crystal  symmetry  system  functional  formation enthalpy [eV]
GaY2P  Cmcm, orthorhombic  neutral gallium vacancy (VGa), Ga-rich  r2SCAN  2.29
Ba2CuScO4  P4/mmm  neutral O vacancy, O-rich  r2SCAN  4.94